Simulation summary

crystal  case  theory  remark  result
SiH₃ adlayer on the Mo/Si-terminated (110) surface of tetragonal MoSi₂  A = 1.25 nm²  rev-vdW-DF2  not checked against measurements  mean energy of formation per adsorbate from SiH₄(g) and H₂(g) at 0.8 per nm² -1.03 eV; mean energy of formation per adsorbate from SiH₄(g) and H₂(g) at 2.4 per nm² -1.06 eV; mean energy of formation per adsorbate from SiH₄(g) and H₂(g) at 3.2 per nm² -1.07 eV; mean energy of formation per adsorbate from SiH₄(g) and H₂(g) at 4.0 per nm² -1.07 eV; mean energy of formation per adsorbate from SiH₄(g) and H₂(g) at 4.8 per nm² -1.03 eV; mean energy of formation per adsorbate from SiH₄(g) and H₂(g) at 5.6 per nm² -0.99 eV
the reaction CF4* → CF3* + F* on Rh(211)  -  RPBE//rev-vdW-DF2  -  Ea from the adsorbed reactant 1.54 eV; ETS relative to the gas-phase reactant 1.63 eV